DFT results

DFT-r2SCAN gives an yttrium-for-aluminum substitution adjacent to interstitial hydrogen in aluminum nitride (charge +1, Cs symmetry, local vibrational mode: the highest of 4, mainly a stretch of N-H) a v = 0 → 1 transition wavenumber in this mode's one-dimensional anharmonic potential of 3184 cm-1, an anharmonic wavenumber of the first overtone of 6197 cm-1, an anharmonic v = 0 → 1 transition wavenumber on deuteration (H → D) of 2357 cm-1, an anharmonic isotopic frequency ratio ν_H/νD of 1.351 and a percentage change in wavenumber from harmonic to anharmonic of -4.9 %.
DFT-r2SCAN predicts that an indium-for-zinc substitution adjacent to interstitial hydrogen in zinc selenide (charge 0, C3v symmetry, local vibrational mode: the highest of 2, mainly a stretch of In-H) (remark: the neighbours' giving way would lower it by roughly 2%) has a v = 0 → 1 transition wavenumber in this mode's one-dimensional anharmonic potential of 1480 cm-1, an anharmonic wavenumber of the first overtone of 2925 cm-1, an anharmonic v = 0 → 1 transition wavenumber on deuteration (H → D) of 1058 cm-1, an anharmonic isotopic frequency ratio ν_H/νD of 1.399 and a percentage change in wavenumber from harmonic to anharmonic of -2.4 %.